Computed values

At the HSE06 hybrid DFT level, As on Ge's site next to interstitial O in diamond-cubic Ge (Fd-3m) shows a binding energy (positive if they attract) (As_Ge(+1) + O_i(0) → As_Ge–O_i(+1)) of 0.16 eV.
According to r2SCAN meta-GGA, the C$_\text{N}$–Vac$_\text{N}$ pair in beta-Si$_{3}$N$_{4}$ (P6$_{3}$/m) has a binding energy (positive if they attract) (C_N(+1) + v_N(+1) → C_N–v_N(+2)) of 0.30 eV, a binding energy (positive if they attract) (C_N(-1) + v_N(+1) → C_N–v_N(0)) of 1.18 eV, a binding energy (positive if they attract) (C_N(-1) + v_N(0) → C_N–v_N(-1)) of 0.54 eV, a binding energy (positive if they attract) (C_N(-1) + v_N(-1) → C_N–v_N(-2)) of -0.19 eV and a binding energy (positive if they attract) (C_N(-1) + v_N(-2) → C_N–v_N(-3)) of -0.75 eV.
At the HSE06 hybrid DFT level, the C$_\text{Si}$–Cu$_\text{i}$ pair in alpha-quartz SiO$_{2}$ (P3$_{2}$21) (remark: C_Si–Cu_i can rearrange into a lower defect) shows a binding energy (positive if they attract) (C_Si(0) + Cu_i(+2) → C_Si–Cu_i(+2)) of 0.74 eV, a binding energy (positive if they attract) (C_Si(0) + Cu_i(+1) → C_Si–Cu_i(+1)) of 0.26 eV and a binding energy (positive if they attract) (C_Si(0) + Cu_i(0) → C_Si–Cu_i(0)) of 1.79 eV.
According to PBE0, the Ca$_\text{Al}$–Zn$_\text{Al}$ pair in wurtzite AlN has a binding energy (positive if they attract) (Ca_Al(+1) + Zn_Al(0) → Ca_Al–Zn_Al(+1)) of 0.36 eV, a binding energy (positive if they attract) (Ca_Al(0) + Zn_Al(0) → Ca_Al–Zn_Al(0)) of 0.42 eV, a binding energy (positive if they attract) (Ca_Al(0) + Zn_Al(-1) → Ca_Al–Zn_Al(-1)) of 0.41 eV and a binding energy (positive if they attract) (Ca_Al(-1) + Zn_Al(-1) → Ca_Al–Zn_Al(-2)) of -0.54 eV.
According to HSE06 hybrid DFT, the Ta$_\text{Hf}$–Vac$_\text{Zr}$ pair in HfZrO$_{4}$ (Pc) (ordered arrangement of the alloy atoms) (remark: the host may rearrange around Ta_Hf–v_Zr(0); Ta_Hf–v_Zr can rearrange into a lower defect; v_Zr(0) can rearrange into a lower defect; the host may rearrange around v_Zr(0); v_Zr can rearrange into a lower defect) has a binding energy (positive if they attract) (between neutral defects) of 3.62 eV.
According to HSE06 hybrid DFT, F on O's site next to a vacancy of O in anatase TiO2 (I41/amd) has a binding energy (positive if they attract) (Fermi level at the host's own trapped hole's level) of -0.12 eV, a binding energy (positive if they attract) (Fermi level at mid-gap) of -0.12 eV, a binding energy (positive if they attract) (Fermi level at the conduction band's bottom) of -0.12 eV and a binding energy (positive if they attract) (between neutral defects) of -0.12 eV.
At the PBE0 level, the P$_\text{Si}$–H$_\text{i}$ pair in sinoite (Si$_{2}$N$_{2}$O) shows a binding energy (positive if they attract) (P_Si(+1) + H_i(-1) → P_Si–H_i(0)) of 1.46 eV and a binding energy (positive if they attract) (P_Si(-1) + H_i(-1) → P_Si–H_i(-2)) of 0.33 eV.
According to PBE0, S on O's site next to Ti on Hf's site in monoclinic HfO2 (P21/c) has a binding energy (positive if they attract) (S_O(+4) + Ti_Hf(0) → S_O–Ti_Hf(+4)) of 1.58 eV, a binding energy (positive if they attract) (S_O(+2) + Ti_Hf(0) → S_O–Ti_Hf(+2)) of 0.75 eV, a binding energy (positive if they attract) (S_O(0) + Ti_Hf(0) → S_O–Ti_Hf(0)) of 0.75 eV, a binding energy (positive if they attract) (S_O(0) + Ti_Hf(-1) → S_O–Ti_Hf(-1)) of 0.68 eV and a binding energy (positive if they attract) (S_O(0) + Ti_Hf(-2) → S_O–Ti_Hf(-2)) of 0.76 eV.